Simulation summary

Compound  Symmetry  Functional  Remark  Result
Nb3Zn2In  P4/mmm  PBEsol  -  energy of formation -0.05 eV per atom
AuAlSe2  P2/c, monoclinic  PBEsol  doubtful  static permittivity 15.3